Q: What does HSE06 give for orthorhombic RbCl·H2O in Pmm2, no. 25?
A: The calculated energy band gap is 6.1 eV.

Q: What does r²SCAN give for a neutral vacancy on the O sublattice in tetragonal Sr2MnTiO6 in P4/mmm, no. 123?
A: The total magnetic moment change ΔM upon vacancy formation is 0.00 μ_B.

Task: estimate the r²SCAN result for orthorhombic InReN2 in Imma, no. 74.
Answer: total magnetic moment per atom 0.0 μB/atom

Q: What does r²SCAN give for Hf18Nb8CuC18N9 in R-3m (no spin)?
A: The volumetric mass density is 11.36 g cm⁻³, the atomization energy per atom is 7.66 eV/atom and the electronic DOS g(EF) is 0.219 per eV per atom.

Q: What does HSE06 give for Lu2SeS2 in Immm?
A: The calculated energy band gap is 2.6 eV.

Task: estimate the r²SCAN result for the orthorhombic Ta3Ni4Si4(015) surface in Immm, no. 71 (no spin).
Answer: E_surf 2.2 J m-2

Task: estimate the r²SCAN result for the Heusler Pd2TiSn(110) surface.
Answer: E_surf 1.4 J m-2

Task: estimate the HSE06 result for monoclinic NaYAgScO4 in P2_1/m, no. 11.
Answer: calculated Eg (direct) 4.21 eV